{"compound": "SrCu3O4", "space_group": "Pm-3n", "system": "In substituting for Cu, 1 in 12", "method": "r2SCAN+SOC", "density of states within about 0.4 eV of the Fermi energy [states/eV per atom]": 0.371}
{"compound": "Pt₅PdSe₁₂", "space_group": "C2/m", "system": "As_{Se} (site 4 of 4), 1 in every 24 substituted", "method": "TASK", "density of states within about 0.4 eV of the Fermi energy [states/eV per atom]": 0.144}
{"compound": "Ag₅Au₃", "space_group": "Pmm2", "method": "r2SCAN", "density of states within about 0.4 eV of the Fermi energy [states/eV per atom]": 0.271}
{"compound": "CrV₂S₄", "space_group": "P1̄", "system": "Zr_{V}, 1 in every 8 substituted", "method": "PBEsol", "density of states within about 0.4 eV of the Fermi energy [states/eV per atom]": 0.607, "spin polarization ratio near the Fermi energy [%]": -1.71, "net μ_spin per cell [μ_B]": 0.515, "maximum local spin moment [μ_B]": 2.231}
{"compound": "alpha-Pt₂Si", "method": "HSEsol", "density of states within about 0.4 eV of the Fermi energy [states/eV per atom]": 0.201}
{"compound": "Sr2Ir5Ge4", "space_group": "Fmmm", "system": "neutral Ir vacancy (site 1 of 3), 33-atom cell", "method": "r2SCAN", "density of states within about 0.4 eV of the Fermi energy [states/eV per atom]": 0.367}
{"compound": "Zr₂TaSiC₄", "space_group": "P3m1", "system": "Ga_{Si}, 1 in every 4 substituted", "method": "rMS-RPBEl", "density of states within about 0.4 eV of the Fermi energy [states/eV per atom]": 0.289}
{"compound": "MgPt₂Zn₂Ga₂", "space_group": "R3̄m", "system": "Hᵢ⁰, cell size N_atoms = 28", "method": "HSE06", "density of states within about 0.4 eV of the Fermi energy [states/eV per atom]": 0.227}
{"compound": "Mn2Pt3Ni5", "space_group": "P4/mmm", "system": "Pd substituting for Ni (site 2 of 3), 10% Pd", "method": "WC", "density of states within about 0.4 eV of the Fermi energy [states/eV per atom]": 1.265, "spin polarization ratio near the Fermi energy [%]": -11.82, "net μ_spin per cell [μ_B]": 20.75, "maximum local spin moment [μ_B]": 3.559}
{"compound": "MnPt₄PdAs", "space_group": "P4/mmm", "system": "V_{Pd}⁰, cell size N_atoms = 28", "method": "r2SCAN", "density of states within about 0.4 eV of the Fermi energy [states/eV per atom]": 0.364, "spin polarization ratio near the Fermi energy [%]": 21.79, "net μ_spin per cell [μ_B]": 18.52, "maximum local spin moment [μ_B]": 4.277}
{"compound": "ZrTa₂Ir₉", "space_group": "P4/mmm", "system": "V_{Ta}⁰, cell size N_atoms = 24", "method": "BEEF-vdW", "density of states within about 0.4 eV of the Fermi energy [states/eV per atom]": 0.787}
{"compound": "La4PtSeS2", "space_group": "P2/m", "method": "PBEsol", "density of states within about 0.4 eV of the Fermi energy [states/eV per atom]": 0.637}
{"compound": "Ni2In3", "space_group": "P-3m1", "system": "W substituting for Ni, 1 in 12", "method": "PBEsol", "density of states within about 0.4 eV of the Fermi energy [states/eV per atom]": 0.438}
{"compound": "BaSrPd₂Zn₂", "space_group": "P3̄m1", "method": "HSE06", "density of states within about 0.4 eV of the Fermi energy [states/eV per atom]": 0.339}
{"compound": "Heusler FeCo2Ge", "space_group": "Fm-3m", "system": "Mo substituting for Ge, 1 in 8", "method": "r2SCAN", "density of states within about 0.4 eV of the Fermi energy [states/eV per atom]": 0.386, "spin polarization ratio near the Fermi energy [%]": 18.41, "net μ_spin per cell [μ_B]": 49.87, "maximum local spin moment [μ_B]": 3.178}
{"compound": "Ti₄SnC₂Se", "space_group": "P6̄m2", "method": "WC", "density of states within about 0.4 eV of the Fermi energy [states/eV per atom]": 0.437}
{"compound": "ZrMo₂B₄", "space_group": "C2/m", "system": "Ta_{Mo}, 1 in every 10 substituted", "method": "rev-vdW-DF2", "density of states within about 0.4 eV of the Fermi energy [states/eV per atom]": 0.352}
{"compound": "TaV₃Ga₂C₂", "space_group": "P3m1", "method": "HSE06", "density of states within about 0.4 eV of the Fermi energy [states/eV per atom]": 0.399, "Hill-averaged shear modulus G_H [GPa]": 131.2, "Hill-averaged Young's modulus [GPa]": 322.2, "second-order elastic constant C11 [GPa]": 358.1, "second-order elastic constant C12 [GPa]": 88.30, "second-order elastic constant C13 [GPa]": 139.7}
{"compound": "Zr₃Ta₄C₇", "space_group": "P1̄", "method": "HSEsol", "density of states within about 0.4 eV of the Fermi energy [states/eV per atom]": 0.217}
{"compound": "HfTa₃V₄C₈", "space_group": "Pm", "system": "Mo_{V} (site 2 of 4), 1 in every 8 substituted", "method": "r2SCAN+SOC", "density of states within about 0.4 eV of the Fermi energy [states/eV per atom]": 0.408}
{"compound": "CoPt₇", "space_group": "Fm3̄m", "system": "Cu_{Co}, 1 in every 4 substituted", "method": "HSEsol", "density of states within about 0.4 eV of the Fermi energy [states/eV per atom]": 0.619, "spin polarization ratio near the Fermi energy [%]": -24.36, "maximum local spin moment [μ_B]": 2.521}
{"compound": "Au₁₄AgAl", "space_group": "P4/mmm", "method": "TM", "density of states within about 0.4 eV of the Fermi energy [states/eV per atom]": 0.302}
{"compound": "ZrTiCSe", "space_group": "P63mc", "method": "HSE06", "density of states within about 0.4 eV of the Fermi energy [states/eV per atom]": 0.223}
{"compound": "Hf₃ZrFe₄", "space_group": "P4/mmm", "method": "HSEsol", "density of states within about 0.4 eV of the Fermi energy [states/eV per atom]": 0.141}
{"compound": "MgY₆Ru₅", "space_group": "Immm", "method": "HSE06", "density of states within about 0.4 eV of the Fermi energy [states/eV per atom]": 0.454}
{"compound": "Sn₃Si₅C₆Ge₂", "space_group": "R3m", "method": "r2SCAN+SOC", "density of states within about 0.4 eV of the Fermi energy [states/eV per atom]": 0.121}
{"compound": "La₇Ir₃", "space_group": "P6₃mc", "system": "Ir_{La}⁰ (site 3 of 3), cell size N_atoms = 40", "method": "r2SCAN", "density of states within about 0.4 eV of the Fermi energy [states/eV per atom]": 0.952}
{"compound": "Ta₂Mo₂S₇Te", "space_group": "P3m1", "system": "Ta_{Mo}⁰ (site 2 of 2), cell size N_atoms = 36", "method": "HSE06+D3(BJ)", "density of states within about 0.4 eV of the Fermi energy [states/eV per atom]": 0.365}
{"compound": "Sc₃RuCoGa₄", "space_group": "P3", "system": "V_{Sc}⁰, cell size N_atoms = 27", "method": "HSE06", "density of states within about 0.4 eV of the Fermi energy [states/eV per atom]": 0.423}
{"compound": "Mg₅Zn", "space_group": "Pmmm", "system": "Ag_{Zn}, 1 in every 12 substituted", "method": "optB88-vdW", "density of states within about 0.4 eV of the Fermi energy [states/eV per atom]": 0.361}
{"compound": "delta-Pd₂Al₃", "system": "Pb_{Pd}, with 3.57% lead", "method": "HISS", "density of states within about 0.4 eV of the Fermi energy [states/eV per atom]": 0.170}
{"compound": "Ca₂Zn₄InGa₃", "space_group": "C222", "method": "optB88-vdW", "density of states within about 0.4 eV of the Fermi energy [states/eV per atom]": 0.336}